Simulation summary

Task: estimate the PBEsol on HSE06 geometries result for Ga on Zr's site next to Ti on Zr's site in monoclinic ZrO2 in P21/c (charge 0, spin 1/2, about C1 symmetry, nucleus: O with 1 Ti at 2.08 Å and 3 Zr at 2.19 to 2.38 Å, 2.47 Å from the atom with the most spin) (remark: a lower, rearranged state exists; the sign means little, as η is near 1).
Answer: quadrupole coupling eQVzz/h of ¹⁷O -1.98 MHz